Calculated properties

PBEsol+DMFT run on Ni8Co2MnFe (space group P-31m) finished: highest long-lived on-site d-electron moment in the paramagnetic (PM) phase = 3.212 Bohr magnetons, maximum equal-time d-shell moment = 3.459 Bohr magnetons